Simulation summary

[r²SCAN] Na4AlGaF10 [C2/m, No. 12]: alloy formation enthalpy from the Immm parent compounds Na2AlF5 and Na2GaF5 = 0.058 meV/atom
[HSE] Hf2S3 [R-3, No. 148] (remark: doubtful: it includes the strain energy of another functional's geometry): ΔH_f = -1.66 eV/atom
[GGA-PBEsol] CaScCu2Ge2 [P-3m1, No. 164], (11-20) facet, t_film = 4.2 Å: electronic DOS in a window of about ±0.2 eV centered on the Fermi energy = 0.698 states/eV per atom
[HSE] Nb8Ir [Fmmm, No. 69]: electronic DOS in a window of about ±0.2 eV centered on the Fermi energy = 0.764 states/eV per atom